rev-vdW-DF2//r2SCAN+rVV10 predicts that EtOH adsorbed on fluorinated α-Al2O3(0001), with 5.1 terminal F and 5.1 bridging F per nm² (molecular adsorption, coverage 0.73 nm⁻²) (remark: not checked against measurements; a bond of the surface opens) has an adsorption energy E_ads (negative = exothermic) of -1.51 eV.
B2GP-PLYP-D3(BJ)//ωB97X-D3(BJ) predicts that the gas-phase ion-pair formation e⁻ + Co(NH2)(iPr-amd) → Co(iPr-amd)⁺ + NH2⁻ + e⁻ (iPr-amd: N,N'-diisopropylacetamidinato) (remark: not checked against measurements) has a 0 K thermochemical threshold energy of 8.82 eV.
r2SCAN-D4/SMD//B3LYP-D4 gives the cleavage of the Si–Ge bond by aqueous HF2⁻ in the Si(OH)2F-GeH3 cluster model of SiGe (associative attack at 1 molar etchant, with 3 more water molecules included explicitly) (remark: this method missed its lab check; the change with temperature is unreliable; ωB97M-V's barriers for Ge and SiGe are far above those from measured etch rates) a log10 of the reaction rate per bond in 1/s from the Eyring equation at 80 °C with 1 M etchant of 6.1.
r2SCAN with HSE06 band edges + a polaron self-interaction correction gives P in an interstitial position in luzonite Ga0.75Al0.25As in #215 (ordered alloy) (remark: a lower state may be missing; may be too deep; a charge may not be stable) a donor level (+/0) above Ev of 0.76 eV, a donor level (+/0) below Ec of 0.91 eV, an acceptor level (0/−) above Ev of 0.94 eV and an acceptor level (0/−) below Ec of 0.73 eV.